When VTiSi (space group P4/nmm, No. 129) is calculated with MACE-MPA-0 (machine-learned potential) (remark: doubtful: the cell is unstable against strain in DFT), the C44 is 96.23 GPa and the Poisson's ratio νH in the Hill approximation is 0.330.

When AgNi3Ti8 (space group P4/mmm, No. 123) is calculated with PET-OMat-S (machine-learned potential), the C44 is 75.69 GPa, the Poisson's ratio νH in the Hill approximation is 0.313, the longitudinal sound speed in the polycrystalline material is 5.774 km s⁻¹, the transverse acoustic velocity vT in polycrystalline form is 3.013 km s⁻¹ and the elastic Debye temperature θD is 404.0 K.

When Bi3SbSeTe5 (space group R3m) is calculated with PET-OMat-S+D3(BJ) (machine-learned potential), the C44 is 23.27 GPa and the Poisson's ratio νH in the Hill approximation is 0.290.

When Ta3NbW2C3 (space group P3m1) is calculated with MACE-MPA-0 (machine-learned potential), the C44 is 89.66 GPa, the Poisson's ratio νH in the Hill approximation is 0.323, the longitudinal sound speed in the polycrystalline material is 5.572 km s⁻¹, the transverse acoustic velocity vT in polycrystalline form is 2.849 km s⁻¹ and the elastic Debye temperature θD is 400.1 K.

When Pb2Ru2LaSr (space group P4mm, No. 99) is calculated with PBEsol, the C44 is 10.83 GPa, the Poisson's ratio νH in the Hill approximation is 0.314, the longitudinal sound speed in the polycrystalline material is 3.143 km s⁻¹, the transverse acoustic velocity vT in polycrystalline form is 1.638 km s⁻¹ and the elastic Debye temperature θD is 184.9 K.

We ran MACE-MPA-0 (machine-learned potential) on Pb2Ag6Ca (space group P4/mmm, No. 123) and found that its C44 is 20.45 GPa and its Poisson's ratio νH in the Hill approximation is 0.379.

We ran PET-OMat-S (machine-learned potential) on Pt5CuP (space group P4/mmm) (on the lattice of Pt5AgP) and found that its C44 is 40.55 GPa, its Poisson's ratio νH in the Hill approximation is 0.368, its longitudinal sound speed in the polycrystalline material is 3.792 km s⁻¹, its transverse acoustic velocity vT in polycrystalline form is 1.735 km s⁻¹ and its elastic Debye temperature θD is 231.8 K.

We ran PET-OMat-S (machine-learned potential) on Ga3Cu4MgCa2 (space group P-4m2, No. 115) and found that its C44 is 16.96 GPa, its Poisson's ratio νH in the Hill approximation is 0.373, its longitudinal sound speed in the polycrystalline material is 4.103 km s⁻¹, its transverse acoustic velocity vT in polycrystalline form is 1.846 km s⁻¹ and its elastic Debye temperature θD is 234.1 K.

When InCd2AgSe4 (space group I-42m, No. 121) is calculated with PET-OMAD-S+D3(BJ) (machine-learned potential), the C44 is 19.93 GPa, the Poisson's ratio νH in the Hill approximation is 0.390, the longitudinal sound speed in the polycrystalline material is 3.558 km s⁻¹, the transverse acoustic velocity vT in polycrystalline form is 1.512 km s⁻¹ and the elastic Debye temperature θD is 170.0 K.

When CaLiSeF (space group P4/nmm) is calculated with PET-MAD-S 1.6 (machine-learned potential), the C44 is 30.18 GPa, the Poisson's ratio νH in the Hill approximation is 0.257, the longitudinal sound speed in the polycrystalline material is 5.092 km s⁻¹, the transverse acoustic velocity vT in polycrystalline form is 2.911 km s⁻¹ and the elastic Debye temperature θD is 373.5 K.

When Co5Pt2Fe2Mn (space group P4/mmm, No. 123) is calculated with MACE-MPA-0 (machine-learned potential), the C44 is 136.2 GPa, the Poisson's ratio νH in the Hill approximation is 0.329, the longitudinal sound speed in the polycrystalline material is 4.876 km s⁻¹, the transverse acoustic velocity vT in polycrystalline form is 2.461 km s⁻¹ and the elastic Debye temperature θD is 355.2 K.

When Rb3OsS4 (space group I4/mmm) is calculated with MACE-MPA-0 (machine-learned potential) (remark: doubtful: it relaxed to a cell whose proportions differ from the given one's by over 8%), the C44 is 4.84 GPa, the Poisson's ratio νH in the Hill approximation is 0.296, the longitudinal sound speed in the polycrystalline material is 2.779 km s⁻¹, the transverse acoustic velocity vT in polycrystalline form is 1.497 km s⁻¹ and the elastic Debye temperature θD is 155.6 K.

We ran PBEsol on AlFe7 (space group I4/mmm, No. 139) and found that its C44 is 145.1 GPa, its Poisson's ratio νH in the Hill approximation is 0.259, its longitudinal sound speed in the polycrystalline material is 6.118 km s⁻¹, its transverse acoustic velocity vT in polycrystalline form is 3.491 km s⁻¹ and its elastic Debye temperature θD is 518.4 K.

We ran PET-MAD-S 1.6 (machine-learned potential) on Ti3WCu2 (space group P4/mmm) and found that its C44 is 62.08 GPa, its Poisson's ratio νH in the Hill approximation is 0.375, its longitudinal sound speed in the polycrystalline material is 4.664 km s⁻¹, its transverse acoustic velocity vT in polycrystalline form is 2.087 km s⁻¹ and its elastic Debye temperature θD is 285.2 K.

When InPd3Sc4 (space group R-3m, No. 166) is calculated with PET-OMat-S (machine-learned potential), the C44 is 20.62 GPa, the Poisson's ratio νH in the Hill approximation is 0.374, the longitudinal sound speed in the polycrystalline material is 4.464 km s⁻¹, the transverse acoustic velocity vT in polycrystalline form is 2.003 km s⁻¹ and the elastic Debye temperature θD is 250.6 K.

We ran SevenNet-l3i5 (machine-learned potential) on Ir6CrHf (space group P4/mmm, No. 123) and found that its C44 is 177.9 GPa, its Poisson's ratio νH in the Hill approximation is 0.303, its longitudinal sound speed in the polycrystalline material is 4.936 km s⁻¹, its transverse acoustic velocity vT in polycrystalline form is 2.622 km s⁻¹ and its elastic Debye temperature θD is 355.7 K.